{"compound": "one Ni atom on free-standing graphene with a Stone-Wales defect", "method": "RPBE on r²SCAN+rVV10 geometries", "remark": "not checked against measurements", "out-of-plane migration barrier through the layer from the landing site [eV]": 3.24}